{"compound": "tetragonal NbPt", "space_group": "P4/mmm, No. 123", "method": "AM05", "density of electronic states g(E) within roughly 0.2 eV on either side of the Fermi level [states/eV per atom]": 0.592, "Fermi velocity averaged over the Fermi surface [10⁵ m/s]": 6.196, "Drude ħω_p (rms average over x, y and z) [eV]": 6.690, "Drude plasma frequency for light polarized in the basal plane [eV]": 6.866, "unscreened plasma frequency along c [eV]": 6.323, "⟨ρλ⟩ (orientational average) [10⁻¹⁶ Ω m²]": 8.065}
{"compound": "hexagonal LaIrZn", "space_group": "P6̄m2, No. 187", "system": "+2.4% uniaxial strain along [1-100], other dimensions held", "method": "SOGGA", "density of electronic states g(E) within roughly 0.2 eV on either side of the Fermi level [states/eV per atom]": 0.485, "Fermi velocity averaged over the Fermi surface [10⁵ m/s]": 4.236, "E_strain [meV atom⁻¹]": 5.249, "tension-positive uniaxial stress [GPa]": 3.297}
{"compound": "tetragonal Ti₃Pt₅", "space_group": "P4/mmm, No. 123", "method": "BEEF-vdW", "density of electronic states g(E) within roughly 0.2 eV on either side of the Fermi level [states/eV per atom]": 0.549}
{"compound": "Cu3Au-type Pt₃Sn", "system": "+2% biaxial strain in the (001) plane, other dimensions held", "method": "PBEsol+SOC", "density of electronic states g(E) within roughly 0.2 eV on either side of the Fermi level [states/eV per atom]": 0.341, "Fermi velocity averaged over the Fermi surface [10⁵ m/s]": 2.408}
{"compound": "orthorhombic Sc₂Pd₂Zn", "space_group": "Immm, No. 71", "system": "on the lattice of Sc2Ni2Zn", "method": "HSE", "density of electronic states g(E) within roughly 0.2 eV on either side of the Fermi level [states/eV per atom]": 0.458}
{"compound": "trigonal PbSiC", "space_group": "P3̄m1, No. 164", "method": "r²SCAN", "density of electronic states g(E) within roughly 0.2 eV on either side of the Fermi level [states/eV per atom]": 0.340}
{"compound": "orthorhombic Cu₃Al₅", "space_group": "Amm2, No. 38", "method": "r2SCAN+SOC", "density of electronic states g(E) within roughly 0.2 eV on either side of the Fermi level [states/eV per atom]": 0.306}
{"compound": "La2ScCu", "space_group": "P4mm", "method": "vdW-DF", "remark": "doubtful", "density of electronic states g(E) within roughly 0.2 eV on either side of the Fermi level [states/eV per atom]": 1.479}